Computed values

| Formula | Space group | Method | Remark | Formation energy per atom [eV/atom] | measured |
|---|---|---|---|---|---|
| cubic Rh$_7$Sn | Fm-3m | HSE | - | -0.2 | - |
| rhombohedral Sr$_2$HgI$_4$ | R-3m | optB86b-vdW | - | -1.7 | - |
| tetragonal MgP$_2$ | I4$_1$22 | SCAN | - | -0.5 | - |
| tetragonal Ti$_2$PdNiZn$_2$In$_2$ | P-4m2 | MS-PBEl | - | -0.3 | - |
| trigonal Ti$_2$W$_4$CN$_5$ | P3m1 | PET-OMat-S (machine-learned potential) | - | -0.7 | - |
| BaPdBi2O6 | R3 | GGA-PBEsol | - | -1.3 | - |
| tetragonal TaPt$_6$Al | P4/mmm | MACE-MPA-0 (machine-learned potential) | - | -0.7 | - |
| Ba3CaBiTe2Br | Immm | r²SCAN | - | -1.9 | - |
| monoclinic TlAlS$_2$ | C2/c | MACE-MPA-0 (machine-learned potential) | doubtful: it relaxed to a cell whose proportions differ from the given one's by over 8% | -0.9 | - |
| monoclinic Lu$_{10}$PN | P2/m | GGA-PBEsol | - | -0.5 | - |
| monoclinic Li$_2$PbSnS$_2$Se$_2$ | C2 | GGA-PBEsol | - | -0.8 | - |
| monoclinic wolframite ScNbO$_4$ | - | LAK | doubtful: it includes the strain energy of another functional's geometry | -3.5 | - |
| hexagonal Ag$_3$Cu$_2$In | P-6m2 | PET-OMat-S (machine-learned potential) | - | 0.1 | - |
| rhombohedral MgSiO$_3$ | R3c | LDA | - | -3.1 | MgSiO3 (enstatite (orthorhombic), Pbca): formation enthalpy = -1545.6 kJ/mol (298.15 K) |
| trigonal SnGe$_5$ | P3m1 | OFR2 | doubtful: it includes the strain energy of another functional's geometry | 0.0 | - |
| orthorhombic Hf$_2$ZrVN$_4$ | Pmm2 | HSE | doubtful: it includes the strain energy of another functional's geometry | -1.5 | - |
| orthorhombic Cu$_3$MoN$_4$ | Pmn2$_1$ | r²SCAN | - | 0.3 | - |
| orthorhombic Zr$_2$Pt | Immm | HSE | - | -0.8 | - |
| orthorhombic B$_3$N$_2$P | Imm2 | GGA-PBEsol | - | -0.6 | - |
| cubic Sr$_8$N$_4$Se | F-43m | HSE | - | -0.7 | - |
| cubic NaScOsH$_6$ | F-43m | r²SCAN | - | -0.5 | - |
| tetragonal In$_4$LaCd | P4/mmm | GGA-PBEsol | - | -0.2 | - |
| monoclinic Be$_2$Zn$_2$SeTe$_3$ | Cm | GGA-PBEsol | - | -0.4 | - |
| orthorhombic Mg$_3$VO$_4$ | Cmmm | MS2 | not the ground state; doubtful: it includes the strain energy of another functional's geometry | -2.7 | - |
| tetragonal Be$_4$SeS$_3$ | I4mm | r²SCAN | doubtful: it includes the strain energy of another functional's geometry | -1.0 | - |
| Ba3SrN4Cl2 | P1 | rev-vdW-DF2 | doubtful: it includes the strain energy of another functional's geometry | -1.4 | - |
| orthorhombic CsNa$_2$Bi | Pmmn | r²SCAN | - | -0.5 | - |
| hexagonal Ta$_5$MoN$_6$ | P-6 | r²SCAN | - | -1.2 | - |
| cubic Ag$_3$Ga | Pm-3m | r²SCAN | - | 0.0 | - |
| TlInSeCl6 | I-4 | GGA-PBEsol | - | -0.7 | - |
| hexagonal WNiP | P-62m | AM05 | doubtful: it includes the strain energy of another functional's geometry | -0.5 | - |
| Ta3C2P | P63/mmc | HSE | - | -0.8 | - |